crystal	symmetry	theory	remark	direct optical absorption onset E_onset at 1 μm⁻¹ [eV]	calculated absorption threshold measured from the band-gap energy [eV]	direct optical absorption onset E_onset at 10 μm⁻¹ [eV]	absorption coefficient at 589 nm from direct transitions [per μm]	ideal solar cell efficiency for a 0.5 μm thick absorber with direct absorption only [%]
BaSe	R3m	r2SCAN+rVV10 shifted to the HSE06 gap	-	3.23	0.36	3.47	0.00	2.3
LiK₂BS₃	C2	r2SCAN shifted to the HSE06 gap	-	4.37	0.28	4.72	0.00	0.0
C₁₃H₁₅NO₃	P1̄	r2SCAN+rVV10 shifted to the HSE06 gap	-	4.24	0.05	4.30	0.00	0.0
Dy(SeO3)Cl	Pnma	r2SCAN shifted to the HSE06 gap	4f levels left out	6.11	0.08	6.14	0.00	0.0
SnZnTeO₆	P321	r2SCAN shifted to the HSE06 gap	-	3.81	0.39	4.96	0.00	0.3
NaRb₂GeBr₅	Cmc2₁	r2SCAN+rVV10 shifted to the HSE06 gap	-	3.62	0.63	3.67	0.00	0.8
RbYCoCl6	C2	r2SCAN+U+rVV10 shifted to the HSE06 gap	-	4.69	0.09	5.83	0.00	0.0
TiAl₂Ca₃Si₃O₁₃F₂	P1̄	r2SCAN shifted to the HSE06 gap	-	4.95	0.06	5.23	0.00	0.0
LiAg2VO4	I-4	r2SCAN shifted to the HSE06 gap	-	3.55	0.61	4.12	0.00	1.3
CsBi(SO4)2	R-3	r2SCAN shifted to the HSE06 gap	-	6.03	0.05	6.10	0.00	0.0
LiErW2O8	P2/c	r2SCAN shifted to the HSE06 gap	4f levels left out	5.28	0.18	5.34	0.00	0.0
KSb₃O₄Cl₂	Amm2	r2SCAN shifted to the HSE06 gap	-	3.28	0.30	4.28	0.00	2.1
Fr2CrF5	P4/mmm	r2SCAN+U shifted to the HSE06 gap	-	6.86	1.98	6.91	0.00	0.0
Ca₇SBr₁₂	R3̄	r2SCAN+rVV10 shifted to the HSE06 gap	-	5.68	0.21	5.97	0.00	0.0
MnH₂Br₄	P1̄	r2SCAN+U+rVV10 shifted to the HSE06 gap	-	4.72	0.49	5.46	0.00	0.0
Rb₂CaSe₂O₆	R3̄m	r2SCAN shifted to the HSE06 gap	-	5.95	0.07	5.98	0.00	0.0
ScKS₂	P6₃/mmc	r2SCAN shifted to the HSE06 gap	-	3.70	0.85	3.73	0.00	0.4
TlK₂CsBr₆	R3	r2SCAN+rVV10 shifted to the HSE06 gap	-	3.02	0.10	3.11	0.00	4.1
LiN₂HO₆	C2/c	r2SCAN shifted to the HSE06 gap	-	5.43	0.23	6.08	0.00	0.0
HgSrI₂	R3̄m	r2SCAN+rVV10 shifted to the HSE06 gap	-	4.05	0.15	4.54	0.00	0.0
BaMn2V2O8	I41/acd	r2SCAN+U shifted to the HSE06 gap	-	3.54	0.05	3.66	0.00	1.1
ordered BaBr₁.₅Cl₀.₅	P4̄m2	r2SCAN+rVV10 shifted to the HSE06 gap	-	6.17	0.28	6.57	0.00	0.0
MgAgKBr₄	P2₁/m	r2SCAN+rVV10 shifted to the HSE06 gap	-	4.46	0.25	5.35	0.00	0.0
CrZnBaF₇	P2₁/c	r2SCAN+U shifted to the HSE06 gap	-	5.91	0.12	8.39	0.00	0.0
C₆H₆CuN₂O₄	C2/c	r2SCAN+rVV10 shifted to the HSE06 gap	-	4.15	0.01	4.21	0.00	0.0
La2Al2GeS8	Cmc21	r2SCAN shifted to the HSE06 gap	-	3.32	0.51	4.01	0.00	2.1
KRb₂IF₆	P1̄	r2SCAN shifted to the HSE06 gap	-	5.08	0.06	5.43	0.00	0.0
C₂₂H₂₈N₂O₆	P1̄	r2SCAN+rVV10 shifted to the HSE06 gap	-	3.19	0.08	3.95	0.00	0.9
C₅H₅N₃O₄	P2₁/c	r2SCAN+rVV10 shifted to the HSE06 gap	-	4.02	0.05	4.06	0.00	0.0
TaAlO₄	Pnc2	r2SCAN shifted to the HSE06 gap	-	5.58	0.31	5.69	0.00	0.0
YCs₂F₅	P4/mmm	r2SCAN shifted to the HSE06 gap	-	8.33	0.14	9.88	0.00	0.0
C2H2F5N3S	P21/c	r2SCAN+rVV10 shifted to the HSE06 gap	-	6.33	0.35	6.69	0.00	0.0